First-principles data

[r²SCAN+rVV10] glassy MgSiO3, reaction Mg-O + H2 → Mg-H + H-O of one molecule with one Mg-O bond, at one 1.91 Å bond picked for a low transition state, with the attacked Mg bonded to 5 O, and the leaving O to 1 Si and 2 Mg at angles of 88° and 170° to the bond, with the molecule beside it, before it reacts (remark: a learned potential made the glass; other bonds change too): Bader charge on Mg at the site of attack = 1.73 e, QTAIM charge of the leaving O atom = -1.64 e, net atomic charge of the molecule's attacking H from Bader analysis = -0.05 e, atoms-in-molecules (AIM) net charge of the transferred hydrogen = 0.04 e